| Crystal | Symmetry | Theory | D(E) averaged from about 0.2 eV below to about 0.2 eV above E<sub>F</sub> [states/eV per atom] | Average Fermi velocity [10⁵ m/s] |
|---|---|---|---|---|
| Cu<sub>2</sub>NiSn | Fm-3m | PBEsol | 0.422 | 7.590 |